HSE06@PBE run on SnSi2Ge3 (Imm2), (010) surface, 6.1 Å film, hydrogen-capped finished: electron affinity χ = 3.01 eV
rSCAN run on CuAl₄ (010) (Immm), thickness t = 7.7 Å (remark: doubtful: it includes the strain energy of another functional's geometry) finished: surface energy γ = 1.08 J/m^2